Simulation summary

Crystal & Symmetry & Method & Result \\
\hline
SnCsH & P21/m & r2SCAN meta-GGA & lowest ω_opt(Γ) (< 0 if imaginary) 46.55 cm-1 \\
InGaBAlP4 & Pm & DFT-LDA & V/N 18.7 A^3/atom \\